When a SrS2(100)/CuGaS2(101) junction is calculated with r2SCAN+rVV10, the work of interfacial separation is 0.833 J m-2, the shortest nearest-neighbour distance across the interface is 2.17 angstrom and the interfacial dipole shift is -0.699 eV.

When Mo(110)/B2O3(01−11) is calculated with r2SCAN+rVV10 (remark: this method failed a lab check: a work of adhesion's change between two substrates), the work of separation (WoS) is 0.760 J m-2, the work of adhesion W_ad (at most 2γ_metal) is 0.759 J m-2 and the θ_c is 141 °.

We ran r2SCAN+rVV10 on a SrCuAs(10-10)/MgO(100) junction and found that its work of interfacial separation is 0.630 J m-2, its shortest nearest-neighbour distance across the interface is 2.06 angstrom and its interfacial dipole shift is 0.819 eV.

When a BaS(100)/GdVO4(110) junction is calculated with r2SCAN+rVV10, the work of interfacial separation is 0.499 J m-2, the shortest nearest-neighbour distance across the interface is 2.71 angstrom and the interfacial dipole shift is -0.910 eV.

When a BaO(100)/PtP2(100) junction is calculated with r2SCAN+rVV10, the work of interfacial separation is 1.08 J m-2, the shortest nearest-neighbour distance across the interface is 1.65 angstrom and the interfacial dipole shift is -4.17 eV.

When a PtO2(010)/perovskite CaSnO3(001) junction, fit 4 is calculated with r2SCAN+rVV10, the work of interfacial separation is 2.52 J m-2, the shortest nearest-neighbour distance across the interface is 2.01 angstrom and the interfacial dipole shift is 2.70 eV.

We ran r2SCAN+rVV10 on a SrRuO3(010)/SiS2(110) junction, fit 3 (remark: this method failed a lab check: work of separation) and found that its work of interfacial separation is 0.701 J m-2.

We ran r2SCAN+rVV10 on Immm Nb3B4(001) on Pnnm FeP2(010) (remark: this method failed a lab check: work of separation) and found that its work of interfacial separation is 3.52 J m-2.

When a Ni3Si(100)/SrTiO3(100) junction is calculated with r2SCAN+rVV10 (remark: this method failed a lab check: work of separation), the work of interfacial separation is 2.38 J m-2.

When a ScAuSn(110)/AgAlTe2(101) junction is calculated with r2SCAN+rVV10, the work of interfacial separation is 1.20 J m-2, the shortest nearest-neighbour distance across the interface is 2.69 angstrom and the interfacial dipole shift is -0.175 eV.

We ran r2SCAN+rVV10 on a tetragonal HfO2(001)/Sr3Sn2O7(100) junction and found that its work of interfacial separation is 1.12 J m-2, its shortest nearest-neighbour distance across the interface is 2.02 angstrom and its interfacial dipole shift is 2.80 eV.

We ran r2SCAN+rVV10 on an Al(111)/Na2O(111) junction (remark: this method failed a lab check: work of separation) and found that its work of interfacial separation is 0.667 J m-2.